First-principles data

At the HSE06 hybrid DFT level, L12-ordered Fe$_3$Pt shows a DOS within ~0.4 eV of E$_F$ of 0.583 states/eV per atom, a degree of spin polarisation around E$_F$ of -74.99 % and a highest spin moment of any atom of 3.242 Bohr magnetons. As measured, it has an ordered moment of 2.7 μB (ordered fcc, for Fe).
According to DFT-LDA, a substitutional Al impurity at the Pt site in PtAg$_3$ (space group No. 221) (1 in 8) has a DOS within ~0.4 eV of E$_F$ of 0.280 states/eV per atom.
At the HSE06 hybrid DFT level, neutral In on the Zr site in ZrAg$_2$In (space group No. 99) (32-atom cell) shows a DOS within ~0.4 eV of E$_F$ of 0.402 states/eV per atom.
According to r2SCAN meta-GGA, a substitutional Al impurity at the Ga site in Ti$_3$GaC (space group No. 166) (1 in 7) has a DOS within ~0.4 eV of E$_F$ of 0.637 states/eV per atom.
According to r2SCAN meta-GGA, a substitutional Ge impurity at the vanadium site in pyrochlore Y$_2$V$_2$O$_7$ (1 in 8) has a DOS within ~0.4 eV of E$_F$ of 0.177 states/eV per atom, a degree of spin polarisation around E$_F$ of 99.95 %, a net spin magnetization integrated over the cell of 7 Bohr magnetons and a highest spin moment of any atom of 0.893 Bohr magnetons.
At the HSE06 hybrid DFT level, Pd substituting for Ti in L12 TiAl3 (space group Pm-3m) (1 in 8) shows a DOS within ~0.4 eV of E$_F$ of 0.357 states/eV per atom.
According to AM05, Ba$_2$Nb$_5$O$_9$ (space group No. 123) has a DOS within ~0.4 eV of E$_F$ of 0.212 states/eV per atom.
At the rMS-RPBEl level, Fe$_6$Al$_2$GaB$_6$ (space group No. 12) shows a DOS within ~0.4 eV of E$_F$ of 0.253 states/eV per atom, a degree of spin polarisation around E$_F$ of 8.88 % and a highest spin moment of any atom of 1.521 Bohr magnetons.
According to TM, a substitutional Cl impurity at the Br site in TiOBr (titanium oxybromide) (space group No. 59) (1 in 8) (remark: doubtful: the average over energy may be far from the value at the Fermi level itself, and can even change the other way) has a DOS within ~0.4 eV of E$_F$ of 0.500 states/eV per atom.
According to BLYP, Cr$_2$Co$_5$Ir (space group No. 139) has a DOS within ~0.4 eV of E$_F$ of 1.676 states/eV per atom, a degree of spin polarisation around E$_F$ of 4.95 % and a highest spin moment of any atom of 0.497 Bohr magnetons.
At the r2SCAN+SOC level, Pt$_2$CuIn (space group No. 139) shows a DOS within ~0.4 eV of E$_F$ of 0.296 states/eV per atom.
At the DFT-LDA level, LiCu$_2$Ag$_2$Zn$_4$ (space group No. 71) shows a DOS within ~0.4 eV of E$_F$ of 0.267 states/eV per atom.